We ran MACE-MPA-0 (machine-learned potential) on a neutral Cd vacancy (site 1 of 2) in CdZn2Te3 (Cm) (36-atom cell, from the pure elements) and found that its defect formation enthalpy ΔHf is 1.73 eV.